formula  symmetry  system  method  largest paramagnetic-state d-shell local moment at long times [μB]  largest equal-time local magnetic moment of any d shell [μB]
L21 AlTiZr2  -  Zr-site Ta (TaZr), 1 in 16  PBEsol+DMFT  1.222  1.935
RuY3Ba  P63/mmc  neutral Ru vacancy defect (VRu), 30-atom cell  PBEsol+DMFT  0.042  1.444